We ran r²SCAN on MgZn2-type Os2Zr (at a pressure of 1.5 GPa) and found that its DOS near EF (about ±0.4 eV) is 0.845 states/eV per atom.
We ran rVV10 on C7Ge5 (P3m1) and found that its DOS near EF (about ±0.4 eV) is 0.147 states/eV per atom.
We ran GGA-PBEsol on O8Ti3V (C2/m) (+1.5% biaxial strain parallel to (100)) (remark: doubtful) and found that its DOS near EF (about ±0.4 eV) is 0.287 states/eV per atom and its spin polarisation in the vicinity of the Fermi level is 85.86 %.
We ran GGA-PBE on HfN3NbZr (P3m1) (+2.4% biaxial strain parallel to (10-10)) and found that its DOS near EF (about ±0.4 eV) is 0.400 states/eV per atom, its strain-induced change in total energy is 18.10 meV per atom and its mean in-plane stress σ∥ (positive = tensile) is 10.28 GPa.